First-principles data

trigonal W2C (ditungsten carbide) (P-31m), Ti interstitial
functional: PBEsol on r2SCAN geometries
remark: not checked against measurements
solution energy (against bulk Ti): 4.10 eV

otherwise H-covered Ge(001)-2×1, reaction GeH3* + H* → GeH2* + H2(g) (elimination from an adsorbed fragment; the group's H leaves with the other site's H) at the two atoms of one dimer (Ge-GeH3 and Ge-H), 2.56 nm² cell
functional: transition-state theory on r2SCAN+rVV10
remark: not checked against measurements; a lower path may exist; may be too high, as the path was followed without spin
log10 of the rate constant of crossing the barrier in s⁻¹ (300 °C): -4.0
log10 of the rate constant of crossing the barrier in s⁻¹ (400 °C): -1.3
log10 of the rate constant of crossing the barrier in s⁻¹ (500 °C): 0.8

EtOH adsorbed on W(110), with half a layer of O in threefold hollows (2×1), coverage 0.88 per nm², intact
functional: r2SCAN+rVV10
remark: not checked against measurements
adsorption energy (negative if bound): -1.03 eV

CH2CHCH2 adsorbed on Ni/Si-terminated NiSi(111), cell cross-section 1.16 nm^2
functional: rev-vdW-DF2
remark: not checked against measurements
mean formation energy per adsorbate (0.9 per nm², against CH4(g) and H2(g)): 1.17 eV
mean formation energy per adsorbate (1.7 per nm², against CH4(g) and H2(g)): 1.21 eV
mean formation energy per adsorbate (2.6 per nm², against CH4(g) and H2(g)): 1.25 eV
mean formation energy per adsorbate (3.5 per nm², against CH4(g) and H2(g)): 1.82 eV
mean formation energy per adsorbate (5.2 per nm², against CH4(g) and H2(g)): 2.42 eV

CH2NC adsorbed on Si-terminated NiSi2(111)
functional: rev-vdW-DF2
shortest bond from adsorbate C to surface Si: 1.83 Å
shortest bond from adsorbate C to surface Ni: 2.08 Å
longest C-N bond length within the adsorbate: 1.45 Å
longest C-H bond length within the adsorbate: 1.11 Å

amorphous In-Ga-Zn-O (In:Ga:Zn = 3:1:2), O atom (bonded to 3 In and 1 Zn at 1.95 to 2.23 Å), quenched sample no. 5, free of defects
functional: r2SCAN with semicore states
remark: such values missed their lab check; a learned potential made the glass
quadrupole coupling C_Q of ¹⁷O: -0.73 MHz

bare ruthenium(0001), reaction TiCl4 → TiCl3* + Cl* at a full inhibitor layer of (dimethylamino)trimethylsilane (bound by SiMe3(NMe2) → SiC5H14N* + ½ H2; 1.9 per nm²), less one molecule per cell,, simulation cell cross-section 1.57 nm²
functional: rev-vdW-DF2//r2SCAN+rVV10
remark: not checked against measurements; an unconfirmed saddle
transition-state energy (relative to the separated reactants): -2.55 eV
activation barrier (from the adsorbed state): 0.57 eV
shift of the transition-state energy by the inhibitor (inhibited less uninhibited surface, each at its best site): 0.21 eV

aqueous cleavage of the Si-O bond of SiH(OH)2-OSiH3 (a cluster model of hydrogen silsesquioxane) by water (helped by H3PO4), 3 added explicit waters, c(etchant) = 1 mol/L, along the associative path
functional: LC-ωPBE-D3(BJ)/SMD//B3LYP-D4
remark: this method missed its lab check; in ωB97M-V/SMD it lies below a neighboring minimum, so is no barrier from that side
Gibbs energy of the first transition state relative to the separated reactants (Si-O forms, 25 °C): 55.8 kJ/mol
Gibbs energy of the second transition state relative to the separated reactants (H transfer, 25 °C): 75.0 kJ/mol
Gibbs energy of the third transition state relative to the separated reactants (Si-O breaks and H transfer, 25 °C): 72.9 kJ/mol

otherwise H-terminated Si(110), cell's unreacted Si-H bonds (8, held in place) around the step Si2H6(g) → SiH3* + SiH3* (at two bonded surface atoms (bare Ge and bare Ge)), supercell cross-section 1.3 nm²
functional: PBEsol Born charges
remark: not checked against measurements; the product may have lower forms; rough, from few k-points
summed infrared intensity of their stretches (after the step, field normal to the surface): 41 km/mol

unsupported 5-cation-layer HfO2 (-111) slab cleaved from the monoclinic P21/c phase, after adsorption of 3 H2O per 44 Å² on each of the two surfaces
functional: r2SCAN+rVV10
remark: not checked against measurements
spacing between cation layers 1 and 2 (counted from the surface, mean of both faces): 3.131 Å
spacing between cation layers 2 and 3 (counted from the surface, mean of both faces): 3.142 Å

vapor-phase conversion of PtCl2(CO)2 into PtH(OH)Cl2(CO)2 via H2O oxidative addition
functional: PBE0-D3(BJ)//ωB97X-D3(BJ)
remark: the same calculation in ωB97M-V missed its lab check on activation energies
activation enthalpy at 298 K (from separated reactants, singlet path): 263.2 kJ/mol

H2O impurity (one molecule, intact or as two OH) in amorphous 1:1:2 In-Ga-Zn oxide, at a site beside a void where it rests at charge 0 as two hydroxyls, with O bonded to Ga at 1.91 Å, In at 2.13 Å, and O bonded to Zn at 1.98 Å, In at 2.21 Å, Fermi level at the conduction band minimum, against water vapour
functional: DD-PBE0
remark: a learned potential made the glass; not checked against measurements, and a related check on crystals missed; without dispersion; one site in one model; includes a lasting rearrangement of the glass
formation energy (charge 0): -1.09 eV

gaseous Mo(iPrCp)2, name: bis(isopropylcyclopentadienyl)molybdenum
functional: ωB97X-D3(BJ)
shortest Mo-C distance (center to ligand): 2.238 Å
longest Mo-C distance (center to ligand): 2.351 Å
iPrCp-Mo-iPrCp angle: 176 degrees

shorted metal-ferroelectric-metal structure of Pca2_1 HfO2(001) with Mo(110) as top and bottom electrodes, 6 cation planes thick, bcc Mo strained to fit the film, abrupt single-domain model, polarization counted from cubic fluorite, planes counted from the interface that the polarization points away from
functional: r2SCAN+rVV10
remark: not checked against measurements
out-of-plane polar cation-anion offset in cation plane 2: 0.29 Å
out-of-plane polar cation-anion offset in cation plane 3: 0.31 Å
out-of-plane polar cation-anion offset in cation plane 4: 0.31 Å
out-of-plane polar cation-anion offset in cation plane 5: 0.32 Å

Ti-decorated Σ13(431)/[-111] STGB in bcc-Mo, replacing Mo, 3.95 solute atoms per nm²
functional: r2SCAN
remark: the solute's site lies off the boundary plane
shortest Ti-Ti distance: 2.73 Å
shortest Ti-Mo distance: 2.75 Å
Bader charge of the Ti solute: 1.08 e
expansion normal to the boundary, relative to the clean one: 0.01 Å

Al7BN8 (Cm), Zr on B's site, an ordered alloy
functional: HSE06
remark: this method missed its lab check
highest stable charge: 1 e